When Ba1 O2 Rb2 in P212121 is calculated with HSE06+D3, the computed minimum direct energy gap is 2.98 eV, the computed band gap in the presence of spin-orbit coupling is 2.95 eV, the crystal density is 4.88 g/cm³ and the E_compound − E_competing phases is 24 meV/atom. We ran r²SCAN on TlGeSbO6 in P312 and found that its volume per atom is 11.9 Å³ per atom. When BaMg3ZnTe5 in P213 is calculated with r²SCAN, the total magnetic moment per atom is 0.00 μ_B/atom. We ran r²SCAN+rVV10 on Nb1 Te1 in P-6m2 and found that its volume per atom is 21.4 Å³ per atom. When Hf3 Sr2 Te2 in I4/mmm is calculated with r²SCAN, the crystal density is 7.72 g/cm³, the E_compound − E_competing phases is 246 meV/atom, the cohesive energy per atom is 4.81 eV atom⁻¹ and the density of states at the Fermi level is 0.64 per eV per atom. We ran DD-RSH-CAM on beta-NaAlO2 and found that its computed minimum direct energy gap less the fundamental gap with the dielectric-dependent range-separated hybrid DD-RSH-CAM is 0.05 eV. When As3 Cu1 Si17 in Pm is calculated with r²SCAN, the bulk modulus is 71 GPa. We ran r²SCAN on As2 Ba2 Mg2 Se1 in R-3m and found that its bulk modulus is 46 GPa. We ran r²SCAN on N6 Pb2 S2 Sc9 in P-3m1 and found that its crystal density is 5.67 g/cm³, its E_compound − E_competing phases is 51 meV/atom, its cohesive energy per atom is 5.86 eV atom⁻¹ and its density of states at the Fermi level is 0.21 per eV per atom. We ran HSE on Ba2 Cs1 Mo2 O12 Re1 in C2/c and found that its computed minimum direct energy gap is 4.71 eV. When B1 N1 Zr4 in P-4m2 is calculated with r²SCAN, the formation energy from the elements is -0.86 eV atom⁻¹. We ran r²SCAN+rVV10 on Al3 Gd4 Nb2 O16 Tl1 in P21/c and found that its area-averaged γ of the equilibrium crystal shape (ECS) is 0.72 J/m², its fraction of the Wulff shape covered by the predominant {hkl} family is 71 %, its ECS flatness is 4.3, its elongation ratio of the Wulff shape is 1.02, its sphericity of the Wulff shape is 0.64 and its formation energy of a 5-nanometer particle is -3.241 eV atom⁻¹. When F24 P8 Pt1 Tc1 in P-43m is calculated with HSE, the computed bandgap is 2.32 eV. We ran r²SCAN+rVV10 on the point defect H_i in Li3 Sb2 Y1 in P-3m1 and found that its interstitial hydrogen binding energy is -1.05 eV, its excess volume of the cell with one added H atom over the pristine cell is -1.0 Å³ and its net cell magnetic moment change ΔM for one added H atom is 0.00 μ_B. When F3 H2 P1 Zn2 in Pmmn is calculated with r²SCAN+rVV10, the self-trapped hole (STH) binding energy is 0.78 eV and the STH level depth is 2.04 eV. When Hf2GeSiO8 in I-4 is calculated with r²SCAN, the computed bandgap is 5.23 eV. We ran r²SCAN+rVV10 on the Cd1 Sc2 Se4(1 0 0) surface in Fd-3m and found that its γ_surf is 0.70 J/m². When C5 Sc1 W3 Zr1 in P3m1 is calculated with r²SCAN, the crystal density is 11.22 g/cm³, the E_compound − E_competing phases is 38 meV/atom, the cohesive energy per atom is 7.59 eV atom⁻¹ and the density of states at the Fermi level is 0.37 per eV per atom. When Al1 Ba1 Mn1 Na1 S4 in I-4 is calculated with HSE, the largest local moment is 4.32 μ_B, the Js is 0.00 T and the energy of the lowest non-ferromagnetic order relative to the ferromagnetic state is -7 meV per magnetic atom. We ran r²SCAN on N10 Si3 Y6 in R-3c and found that its total magnetic moment per atom is 0.00 μ_B/atom. We ran an optimally tuned hybrid (PBE-based, with a spin-orbit correction) on O12 P2 Si1 Sn3 in P1 and found that its computed smallest vertical gap minus fundamental gap at the optimally tuned hybrid level is 0.06 eV. We ran r²SCAN on Fe3 Ni4 Sb4 in P-43m and found that its total magnetic moment per atom is 1.08 μ_B/atom. We ran r²SCAN+rVV10 on Bi1 O7 V1 W1 in P21 and found that its bulk modulus is 60 GPa. We ran r²SCAN on the Ag2 Cd1 Se3 Si1 Te1(1 1 0) surface in Cm and found that its γ_surf is 0.34 J/m².